Q: What does r2SCAN give for an O atom (bonded to 1 In, 2 Ga and 1 Zn; 2.36 Å from the defect) at interstitial H (charge +1; as a hydroxyl; nearest metals In at 2.3 Å, Ga at 2.4 Å, In at 2.5 Å, Ga at 2.6 Å and Ga at 2.9 Å) in amorphous InGaZnO4 (remark: not checked against measurements; a learned potential made the glass; without the cell's charged background, about 0.2 eV higher per unit of positive charge; with the core hole its sign may differ)?
A: The initial-state ΔBE(O 1s) vs. the O mean in the defect-free film is 0.08 eV and the defect-induced initial-state shift in the O 1s binding energy of the same atom is 0.12 eV.